Computed values

Task: estimate the AM05 result for the (100) surface plane of CdHg4Se5 (I-4m2) (thickness t = 6.6 Å).
Answer: ionisation energy 5.37 eV

Q: What does PBE give for the (110) surface plane of VNiSi (F-43m) (thickness t = 7.8 Å)?
A: The ionisation energy is 4.79 eV.